{"compound": "ZnAl2Cl8", "space_group": "C2/m", "method": "r²SCAN + spin-orbit coupling", "valence spin splitting [meV]": 0.00, "valence spin splitting coefficient α [eV Å]": 0.00, "conduction spin splitting [meV]": 0.00, "conduction spin splitting coefficient α [eV Å]": 0.00}
{"compound": "Sr(ClO4)2·4H2O", "space_group": "P-1", "method": "r²SCAN + spin-orbit coupling", "valence spin splitting [meV]": 0.00, "valence spin splitting coefficient α [eV Å]": 0.00, "conduction spin splitting [meV]": 0.00, "conduction spin splitting coefficient α [eV Å]": 0.00}
{"compound": "InGaTe3", "space_group": "P21/c", "method": "r²SCAN + spin-orbit coupling", "valence spin splitting [meV]": 0.00, "valence spin splitting coefficient α [eV Å]": 0.00, "conduction spin splitting [meV]": 0.00, "conduction spin splitting coefficient α [eV Å]": 0.00}
{"compound": "La3AgGeSe7", "space_group": "P6_3", "method": "r²SCAN + spin-orbit coupling", "valence spin splitting [meV]": 140, "conduction spin splitting [meV]": 4}
{"compound": "K3Sb2(NO3)2F7", "space_group": "C2/m", "method": "r²SCAN + spin-orbit coupling", "valence spin splitting [meV]": 0.00, "valence spin splitting coefficient α [eV Å]": 0.00, "conduction spin splitting [meV]": 0.00, "conduction spin splitting coefficient α [eV Å]": 0.00}
{"compound": "BaCaAs2O7", "space_group": "P-1", "method": "r²SCAN + spin-orbit coupling", "valence spin splitting [meV]": 0.00, "valence spin splitting coefficient α [eV Å]": 0.00, "conduction spin splitting [meV]": 0.00, "conduction spin splitting coefficient α [eV Å]": 0.00}
{"compound": "Cs2CdThO4", "space_group": "P2/m", "method": "r²SCAN + spin-orbit coupling", "valence spin splitting [meV]": 0.00, "valence spin splitting coefficient α [eV Å]": 0.00, "conduction spin splitting [meV]": 0.00, "conduction spin splitting coefficient α [eV Å]": 0.00}
{"compound": "C15H12N4O4S", "space_group": "P-1", "method": "r²SCAN + spin-orbit coupling", "valence spin splitting [meV]": 0.00, "valence spin splitting coefficient α [eV Å]": 0.00, "conduction spin splitting [meV]": 0.00, "conduction spin splitting coefficient α [eV Å]": 0.00}
{"compound": "AgHgCl", "space_group": "Pmn2_1", "method": "r²SCAN + spin-orbit coupling", "valence spin splitting [meV]": 34, "conduction spin splitting [meV]": 0.00, "conduction spin splitting coefficient α [eV Å]": 0.13}
{"compound": "ThTiO4", "space_group": "I41/amd", "method": "r²SCAN + spin-orbit coupling", "valence spin splitting [meV]": 0.00, "valence spin splitting coefficient α [eV Å]": 0.00, "conduction spin splitting [meV]": 0.00, "conduction spin splitting coefficient α [eV Å]": 0.00}
{"compound": "CaCu2SiSe4", "space_group": "I-42m", "method": "r²SCAN + spin-orbit coupling", "valence spin splitting [meV]": 0.00, "conduction spin splitting [meV]": 0.00}
{"compound": "Y2CuInTe4", "space_group": "Cmcm", "method": "r²SCAN + spin-orbit coupling", "valence spin splitting [meV]": 0.00, "valence spin splitting coefficient α [eV Å]": 0.00, "conduction spin splitting [meV]": 0.00, "conduction spin splitting coefficient α [eV Å]": 0.00}
{"compound": "C14H16F2O2", "space_group": "P-1", "method": "r²SCAN + spin-orbit coupling", "valence spin splitting [meV]": 0.00, "valence spin splitting coefficient α [eV Å]": 0.00, "conduction spin splitting [meV]": 0.00, "conduction spin splitting coefficient α [eV Å]": 0.00}
{"compound": "Li4TlSbO6", "space_group": "C2/m", "method": "r²SCAN + spin-orbit coupling", "valence spin splitting [meV]": 0.00, "valence spin splitting coefficient α [eV Å]": 0.00, "conduction spin splitting [meV]": 0.00, "conduction spin splitting coefficient α [eV Å]": 0.00}
{"compound": "ZnInGaTeS3", "space_group": "P1", "method": "r²SCAN + spin-orbit coupling", "valence spin splitting [meV]": 10, "valence spin splitting coefficient α [eV Å]": 0.21, "conduction spin splitting [meV]": 7, "conduction spin splitting coefficient α [eV Å]": 0.31}
{"compound": "KLiYF5", "space_group": "P2_1/c", "method": "r²SCAN + spin-orbit coupling", "valence spin splitting [meV]": 0.00, "valence spin splitting coefficient α [eV Å]": 0.00, "conduction spin splitting [meV]": 0.00, "conduction spin splitting coefficient α [eV Å]": 0.00}